First-principles data

rhombohedral Li3IrGe (R3m, no. 160) | the learned potential PET-MAD, at its own relaxed structure and not DFT's | volume, as a learned potential alone relaxes it: 14.01 Å³ per atom | formation energy, as a learned potential alone relaxes it: -0.412 eV per atom | energy above rivals, as a learned potential alone relaxes it: 4 meV per atom
monoclinic NaLiZnCl4 (Pc, no. 7) | r2SCAN | formation energy: -1.76 eV/atom
tetragonal Li2CoIn (I-4m2, no. 119) | r2SCAN | net magnetic moment: 0.00 μB/atom
rhombohedral ZnGe2Se3 (R3m, no. 160) | r2SCAN+rVV10 | formation energy: -0.36 eV/atom